Simulation summary

| Compound | Space group | System | Functional | Remark | Theoretical band gap [eV] | experiment |
|---|---|---|---|---|---|---|
| BaIn2P2 | C2/m | - | GW (G₀W₀@HSE06) | - | 0.75 | - |
| CaRhAsF | P4/nmm | (100) facet, 10.0 Å film | HSE | - | 0.00 | - |
| Cd2HgS3 | Imm2 | - | HSE | - | 1.32 | - |
| KInO2 | P6_3/mmc | - | HSE | - | 3.72 | - |
| MgCd3ZnTe5 | R3m | (11-20) facet, 6.8 Å film | HSE | - | 2.46 | - |
| CoAgCu2 | R3m | - | PBEsol+DMFT | - | 0.00 | - |
| Nb6CN2 | P-31m | (10-10) surface, 9.2 Å film | r²SCAN | - | 0.00 | - |
| K2MoCl4Br2 | C2/m | - | HSE | - | 1.36 | - |
| Hf2WTiC4 | R3m | - | HSE | - | 0.00 | - |
| GaAl2As3 | Pmn21 | (100) surface, 4.0 Å film | HSE | - | 2.52 | - |
| HfTiSe4 | Imma | (110) surface, 7.7 Å film | HSE | - | 0.83 | - |
| YbPb3 | Pm-3m | (111) facet, 8.3 Å film | GGA-PBEsol | - | 0.00 | bulk YbPb3 (L1_2, Pm-3m): band gap = 0 eV (a metal, no gap) |
| W5TaMo3 | Imm2 | - | OFR2 | - | 0.00 | - |
| Cs4IrS2O2 | P-1 | - | WC | - | 0.00 | - |
| Be2HgZnS4 | Cm | (010) facet, 9.2 Å film | r2SCAN+D4 | - | 2.52 | - |
| Ti2Fe | I4/mmm | (100) facet, 8.9 Å film | r²SCAN | doubtful | 0.00 | - |
| SmTlSe2 | R-3m | - | GGA-PBEsol | - | 0.00 | - |
| In2GaSb3 | C2/m | (110) facet, 8.6 Å film | v2-sregTM | - | 0.00 | - |
| MnFeSi | P-62m | (10-10) surface, 5.5 Å film | HSE | - | 0.00 | - |
| CaNiSi3 | I4mm | - | GGA-PBEsol | - | 0.00 | - |
| SrLa5In6 | Immm | (100) facet, 8.3 Å film | N12 | - | 0.00 | - |
| PdAu3 | P63/mmc | - | HSE | - | 0.00 | - |
| In4GaB3Sb8 | P3m1 | - | LDA | - | 0.00 | - |
| Mg2ZnN2 | I4/mmm | (110) facet, 6.6 Å film | HSE03 | - | 1.67 | - |